Simulation summary

DD-PBE0 on HSE06 geometries predicts that C on Al's site next to Y on Al's site in α-Al2O3 (R-3c) (charge +2, spin 1/2, about C1 symmetry, nucleus: Al with 5 O at 1.80 to 1.95 Å, 1.85 Å from the atom with the most spin) (remark: the isotropic part lacks core polarization) has an isotropic ²⁷Al hyperfine coupling a of -18.3 MHz and an axial ²⁷Al hyperfine coupling b (A∥ = a + 2b) of 0.95 MHz.
harmonic transition-state theory on optB88-vdW//rev-vdW-DF2 gives the elementary step CHNH* → HCN* + H* on the Al/Cu-terminated θ-CuAl2(101) surface (remark: the same calculation in rev-vdW-DF2 missed its lab check on barriers) a log10 of the forward rate constant in s⁻¹ (200 °C) of 1.1, a log10 of the forward rate constant in s⁻¹ (300 °C) of 3.2, a log10 of the forward rate constant in s⁻¹ (400 °C) of 4.7 and a log10 of the backward rate constant in s⁻¹ (300 °C, per site at unit coverages) of 2.3.
r²SCAN-D4/SMD//B3LYP-D4 predicts that ethylenediamine-assisted hydrolysis of the Si–C bond in the low-k organosilicate cluster model Si(OH)F2–CH3 in aqueous solution (3 additional explicit water molecules, 1 M etchant, associative mechanism) (remark: this method missed its lab check) has a Gibbs energy barrier at 25 °C (largest rise from the reactants or any minimum reached first) of 130.5 kJ/mol and a log10 of the Eyring rate per bond in s⁻¹ (25 °C, 1 mol/L of etchant) of -10.1.
RPBE + harmonic transition-state theory on rescaled r²SCAN geometries and vibrations predicts that interstitial Br diffusion in TiSi2 (Cmcm, orthorhombic) (parallel to [001], the direction of highest diffusivity, in Br2 gas at 1 bar, treated as a dilute solid solution with no compound phases, at equilibrium Br replaces one Si and pushes it off its site) (remark: not checked against measurements; the lowest interstitial has a host atom off its site, which may take a high barrier to reach; the small cell strains the saddle, raising its energy; one hop wasn't confirmed by a DFT saddle, so a barrier may be higher; a lower path may have been missed; reaching this path from the most stable site may cost more) has a log10 of the permeability in atoms/(m s) (100 °C) of -99.9, a log10 of the permeability in atoms/(m s) (400 °C) of -47.5 and a log10 of the permeability in atoms/(m s) (800 °C) of -23.2.
optB88-vdW//rev-vdW-DF2 gives CH2OH adsorbed on the (10-15) surface of ruthenium precovered with 2.2 tmm per nm² (1.35 nm² cell, tmm: trimethylenemethane) (remark: the same calculation in rev-vdW-DF2 missed its lab check on clean surfaces; the layer rearranges into a lower form than its reference; the search may have missed a lower arrangement of the layer) a formation energy (against CH4(g), H2O(g) and H2(g)) of 0.77 eV and a change in adsorption energy from the clean surface (positive if weaker) of 0.43 eV.
r²SCAN+rVV10 gives a self-supporting (101)-cut sheet of tetragonal anatase (I41/amd) TiO2 made up of 4 layers of cations (2×1 surface cell, 1 × (3 oxygen atoms replaced by 2 nitrogen atoms) on each face per 39 Å² cell) (remark: not checked against measurements) a surface energy (mean of both faces, relative to the crystal and free NH3 and H2O at 0 K) of 3.0 J/m2, an energy change from the bare film (per 3 O replaced by 2 N, taking up NH3 and giving off H2O, negative if favorable) of 5.145 eV, a magnitude of the difference between its faces' vacuum levels of 0.00 eV and a change in ionisation energy from the bare film (from the bulk band edge, mean of both faces) of -0.96 eV.
r2SCAN predicts that Si at the Zr position complexed with Si at the Zr position (Si_Zr–Si_Zr) in monoclinic ZrO2 (charge +1, C1 symmetry, local vibrational mode: the 2nd highest of 3) (remark: its lab check passed, but had no case like this) has an isotope shift of the harmonic wavenumber (³⁰Si in place of ²⁸Si at both of the defect's Si) of -13.5 cm-1.
HSE06 on r²SCAN geometries gives an O atom (bonded to 3 Ga at 1.82 to 1.91 Å) in a-Ga2O3 (melt-quench model no. 6, without defects) (remark: such values missed their lab check; a learned potential made the glass) a quadrupole coupling C_Q of ¹⁷O of 5.63 MHz.